Simulation summary

We ran PBEsol+SOC on intermetallic MnAg2 (P4/nmm) (remark: not the ground state) and found that its N(E) within ~0.2 eV of EF is 0.458 states/eV per atom, its max. atomic spin moment ms is 3.188 Bohr magnetons and its maximum absolute site-resolved orbital moment m_orb is 0.004 Bohr magnetons.
We ran r²SCAN+rVV10 on CrHfWN3 (chromium hafnium tungsten nitride) (P3m1) (at the lattice parameters of CrTiWN3) and found that its N(E) within ~0.2 eV of EF is 0.400 states/eV per atom.